Calculations on Mo1 Nb5 in P4/mmm, no. 123 (+5.4% shear strain between [001] and [110]) with DFT (PBEsol) yield a D(E) averaged from about 0.2 eV below to about 0.2 eV above E_F of 1.144 states/eV per atom, a strain energy per atom of 5.648 meV atom⁻¹ and a shearing stress of 1.840 GPa.